r2SCAN+U predicts that Rb₃U₄O₁₂ in R-3m has a DOS effective mass m_d* of the conduction band of 23 m₀, an effective density of states in the conduction band at 300 K of 2.8e+21 cm⁻³, a spacing of the two lowest conduction bands in the spin channel of the CBM of 0.04 eV, a hole DOS effective mass of 48 m₀, a valence-band effective DOS at 300 K of 8.2e+21 cm⁻³ and a VB1–VB2 splitting in the spin channel of the VBM of 0.00 eV.
r²SCAN gives Ca₅PdZn₄ in P4/mmm an interband imaginary permittivity ε″ at 0.5 eV of 31, an interband imaginary permittivity ε″ at 0.75 eV of 14, an interband imaginary permittivity ε″ at 1 eV of 31, an interband imaginary permittivity ε″ at 1.25 eV of 16, an interband imaginary permittivity ε″ at 1.5 eV of 7.3 and an interband imaginary permittivity ε″ at 2 eV of 4.5.
r²SCAN predicts that La₆YAl in P4/mmm has a density of states at the Fermi energy of 1.23 per eV per atom.
r2SCAN+rVV10 predicts that C₉H₁₃NO₅ in P-1 has a N 2p orbital occupancy per atom of 2.5 and a barycentre of the filled part of the N 2p band referenced to the valence band edge E_v of -5.31 eV.